First-principles data

AgTlI$_2$(100) [I4/mcm], film 4.1 angstroms in thickness / DFT-HSE06 / calculated smallest direct gap: 2.916 eV